Task: estimate the Boltzmann equation in PET-MAD, on a structure that the potential relaxed and DFT didn't result for tetragonal ordered Mg$_{0.5}$Zn$_{0.5}$Se (space group P-4m2, No. 115) (temperature: 300).
Answer: coherence fraction κ$_{C}$/κ$_{L}$ at 300 K (MLIP, BTE) 0.28 %, fractional four-phonon scattering rate Γ$_{4}$/Γ$_{tot}$ of heat-carrying phonons at 300 K from the Boltzmann transport equation (BTE) using an ML interatomic potential 15.7 %, κ-weighted median phonon MFP (MLIP, BTE, 300 K) 119.6 nm, MLIP lattice thermal conductivity in the a direction at 300 K from the phonon BTE 17.95 W/(m K), MLIP-based phonon thermal conductivity in the b direction at 300 K from Boltzmann transport theory 17.95 W/(m K) and c-axis lattice thermal conductivity at 300 K from the Boltzmann transport equation with a machine-learned potential 15.79 W/(m K)

Task: estimate the HSE06 hybrid DFT result for rhombohedral Cd$_{2}$SnGeO$_{6}$ (space group R3, No. 146).
Answer: calculated energy band gap 3.03 eV

Q: What does r2SCAN meta-GGA give for orthorhombic CsKMgCl$_{4}$ (space group Pnma, No. 62)?
A: The formation energy is -2.22 eV atom⁻¹.

Q: What does HSE06+D3 give for rocksalt lead telluride (space group Fm-3m, No. 225)?
A: The calculated E$_{g}$ (direct) is 1.02 eV and the mass per unit volume is 8.52 g/cm3.
Measurements on it find a smallest direct gap of 0.32 eV (rocksalt, 300 K, direct) and a density of 8.2 g/cm³ (altaite, specific gravity).

Q: What does r2SCAN meta-GGA give for cubic Al$_{25}$Si$_{4}$ (space group I-43m, No. 217)?
A: The average volume per atom is 16.3 A^3/atom.

Task: estimate the r2SCAN meta-GGA result for rhombohedral Li$_{4}$Zr$_{3}$S$_{8}$ (space group R-3m, No. 166).
Answer: G 18 GPa and Young's modulus of elasticity 49 GPa

Q: What does r2SCAN+rVV10 give for the (101) face of orthorhombic HgGeSe$_{3}$ (space group P222$_{1}$, No. 17)?
A: The surface energy per unit area is 0.39 J/m^2.

Q: What does r2SCAN meta-GGA give for rhombohedral SrCaSn$_{2}$O$_{6}$ (space group R-3, No. 148)?
A: The G is 54 GPa and the Young's modulus of elasticity is 143 GPa.

Q: What does Boltzmann equation in PET-MAD, on a structure that the potential relaxed and DFT didn't give for orthorhombic indium nitride (space group Pbam, No. 55) (temperature: 300)?
A: The mean ratio of phonon linewidth to phonon frequency at 300 K from the Boltzmann equation with MLIP force constants is 0.36 %, the coherence fraction κ$_{C}$/κ$_{L}$ at 300 K (MLIP, BTE) is 0.29 %, the fractional four-phonon scattering rate Γ$_{4}$/Γ$_{tot}$ of heat-carrying phonons at 300 K from the Boltzmann transport equation (BTE) using an ML interatomic potential is 6.6 % and the κ-weighted median phonon MFP (MLIP, BTE, 300 K) is 263.7 nm.

Task: estimate the r2SCAN+U result for spinel magnesium ferrite (temperature: 300).
Answer: four-phonon scattering fraction for heat-carrying modes at 300 K from the Boltzmann transport equation with r2SCAN+U 5.1 % and MFP above which phonons contribute half of κ$_{L}$ at 300 K from the Boltzmann transport equation with r²SCAN+U 146.3 nm

Q: What does r2SCAN's bands fitted to HSE06's (with spin-orbit coupling) give for BiTe4I (space group P3m1) (temperature: 600, bands: hse06, carriers: holes, doping: 19)?
A: The HSE06+SOC band gap of the bands used is 0.36 eV.

Task: estimate the r2SCAN meta-GGA result for orthorhombic PtCu$_{5}$Zn$_{3}$ (space group Imm2, No. 44).
Answer: room-temperature resistivity 6.7 uOhm cm

Task: estimate the r2SCAN meta-GGA result for rhombohedral AlWSi$_{2}$ON$_{4}$F (space group R3m, No. 160).
Answer: average volume per atom 10.7 A^3/atom

Q: What does r2SCAN+rVV10 give for monoclinic BiHg$_{2}$TaO$_{3}$F$_{3}$ (space group Pc, No. 7)?
A: The G is 22 GPa and the Young's modulus of elasticity is 60 GPa.

Q: What does r2SCAN meta-GGA give for the (11-2) face of monoclinic V$_{3}$B$_{8}$ (space group C2/m, No. 12)?
A: The work function φ is 4.86 eV.

Q: What does r2SCAN meta-GGA give for cubic Zn$_{4}$TeO$_{7}$ (space group F-43m, No. 216)?
A: The mass per unit volume is 5.31 g/cm3, the energy relative to competing phases is 123 meV atom⁻¹ and the cohesive energy (E$_{coh}$) is 3.71 eV atom⁻¹.

Q: What does DD-r2SCANH with spin-orbit coupling give for double perovskite Ba$_{2}$YSbO$_{6}$?
A: The smallest vertical gap relative to the band gap E$_{g}$, both from DD-r2SCANH is 0.00 eV.

Q: What does r2SCAN meta-GGA give for monoclinic Li$_{2}$ThWN$_{4}$ (space group Pc, No. 7)?
A: The k²_max (thickness-shear mode) is 43.3 %.

Task: estimate the r2SCAN+rVV10 result for BNTe3 (space group P321).
Answer: mass per unit volume 5.47 g/cm3, energy relative to competing phases 65 meV atom⁻¹ and cohesive energy (E$_{coh}$) 4.22 eV atom⁻¹

Task: estimate the r2SCAN meta-GGA result for KZn₄As₂P (space group P4/mmm, no. 123).
Answer: B$_{0}$ 40 GPa

Task: estimate the r2SCAN+rVV10 result for orthorhombic Ag$_{3}$Al$_{5}$Se$_{9}$ (space group Pna2$_{1}$, No. 33).
Answer: mass per unit volume 4.66 g/cm3, energy relative to competing phases 15 meV atom⁻¹ and cohesive energy (E$_{coh}$) 3.87 eV atom⁻¹

Task: estimate the r2SCAN meta-GGA result for the (0001) face of rhombohedral SnSb$_{4}$As$_{3}$ (space group R3m, No. 160).
Answer: surface energy per unit area 0.12 J/m^2

Q: What does r2SCAN+rVV10 give for HfTa2Sb (space group Cmcm)?
A: The magnetic moment is 0.00 μ_B/atom.

Q: What does r2SCAN+rVV10 give for orthorhombic ZnGaNOF$_{6}$ (space group Pnma, No. 62)?
A: The G is 24 GPa and the Young's modulus of elasticity is 57 GPa.